Computed values

## diamond cubic Si [Fd-3m], interstitial H next to interstitial O, charge +1, Cs symmetry, local vibrational mode: the 2nd highest of 4, shared by the defect's O and H
RPBE at r²SCAN's lattice results
harmonic frequency calculated in the 64-atom host supercell with one k-point: 1115 cm-1

## α-cristobalite SiO2(101) surface with 4.9 NH2/nm², band of the symmetric N-H stretch of weakly hydrogen-bonded NH2 bonded to Si (the lower in wavenumber of 2 such; 4 modes per cell), 1.6 nm² cell
DFT (PBEsol) results
remark: such values missed their lab check in r2SCAN+rVV10; one of several forms of this termination
harmonic freq. (intensity-weighted avg.): 3251 cm-1